First-principles data

r²SCAN gives MoN4SrZn2 [No. 152] a formation energy per atom of -0.64 eV/atom.